Computed values

Task: estimate the rigid-ion Morse (force field) result for tetragonal MgCo4O5 (No. 82).
Answer: elastic constant C44 60.83 GPa

Task: estimate the PBEsol result for tetragonal ordered Hg0.5Zn0.5Te (No. 115).
Answer: elastic constant C44 25.25 GPa, Poisson's ratio (Hill average) 0.326, longitudinal speed of sound in a polycrystal 3.180 km/s, transverse speed of sound in a polycrystal 1.616 km/s and elastic Debye temperature 171.7 K

Task: estimate the PBE result for cubic ZrPtGe (No. 216).
Answer: elastic constant C44 73.42 GPa, Poisson's ratio (Hill average) 0.318, longitudinal speed of sound in a polycrystal 4.741 km/s, transverse speed of sound in a polycrystal 2.447 km/s and elastic Debye temperature 301.0 K

Task: estimate the PET-OMat-S (machine-learned potential) result for Al3PAsSb (P3m1).
Answer: elastic constant C44 31.65 GPa, Poisson's ratio (Hill average) 0.260, Vickers hardness (empirical estimate) 5.422 GPa, longitudinal speed of sound in a polycrystal 5.654 km/s, transverse speed of sound in a polycrystal 3.220 km/s and elastic Debye temperature 366.1 K

Q: What does PET-OMat-S (machine-learned potential) give for trigonal Ga3SbAs2 (No. 156)?
A: The elastic constant C44 is 30.05 GPa.

Task: estimate the r2SCAN result for Nb (columbium).
Answer: elastic constant C44 16.63 GPa, Poisson's ratio (Hill average) 0.424, longitudinal speed of sound in a polycrystal 5.015 km/s, transverse speed of sound in a polycrystal 1.820 km/s and elastic Debye temperature 235.1 K
In experiments on it, the C44 is 28.7 GPa (bcc, 298 K), the Poisson's ratio is 0.397 (293 K, isotropic aggregate), the longitudinal speed of sound is 5068 m/s, or 5.068 km/s (293 K), the transverse speed of sound is 2100 m/s (bcc) and the Debye temperature is 276 K (bcc).

Q: What does MACE-MPA-0 (machine-learned potential) give for KYMo2O6 (P4/mmm)?
A: The elastic constant C44 is 53.13 GPa, the Poisson's ratio (Hill average) is 0.334, the longitudinal speed of sound in a polycrystal is 6.654 km/s, the transverse speed of sound in a polycrystal is 3.326 km/s and the elastic Debye temperature is 470.0 K.

Q: What does PET-OMat-S+D3(BJ) (machine-learned potential) give for trigonal Al3SbAs2 (No. 156)?
A: The elastic constant C44 is 30.93 GPa.

Q: What does SevenNet-0 (machine-learned potential) give for Ti2V (P-6m2)?
A: The elastic constant C44 is 11.11 GPa, the Poisson's ratio (Hill average) is 0.422, the longitudinal speed of sound in a polycrystal is 5.200 km/s, the transverse speed of sound in a polycrystal is 1.905 km/s and the elastic Debye temperature is 256.4 K.

Task: estimate the PET-OMAD-S (machine-learned potential) result for 4H-germanium.
Answer: elastic constant C44 36.48 GPa

Q: What does PBE give for tetragonal YInN2 (No. 123)?
A: The elastic constant C44 is 104.2 GPa.

Task: estimate the PET-OMAD-S (machine-learned potential) result for trigonal InGa4AlN6 (No. 156).
Answer: elastic constant C44 73.68 GPa, Poisson's ratio (Hill average) 0.278, Vickers hardness (empirical estimate) 13.43 GPa, longitudinal speed of sound in a polycrystal 7.013 km/s, transverse speed of sound in a polycrystal 3.890 km/s and elastic Debye temperature 565.3 K